Computed values

YSc3Ni4 (R-3m) was studied in GAM (remark: doubtful: it includes the strain energy of another functional's geometry), where its formation energy equals -0.28 eV per atom.
Within PBEsol, CdHgZn6Te7Se (Cm) is found to have a formation energy of -0.36 eV per atom.
Within MACE-MPA-0 (machine-learned potential), K4Ag2Au2Se3S (Imm2) is found to have a formation energy of -0.68 eV per atom.
Within MACE-MPA-0 (machine-learned potential), Zr4Ag3Pd5Sn4 (P-43m) is found to have a formation energy of -0.50 eV per atom.
Within PBEsol, Co6Mg3AlSi2 (Immm) is found to have a formation energy of -0.32 eV per atom.
Pb2SnSSe2 (Imm2) was studied in HSE06, where its formation energy equals -0.51 eV per atom.
ordered Zr3Se0.5S1.5 (Amm2) was studied in HSE06, where its formation energy equals -1.34 eV per atom.
Within LDA, Ca4Cu (P-421c) (remark: doubtful: it includes the strain energy of another functional's geometry) is found to have a formation energy of 0.06 eV per atom.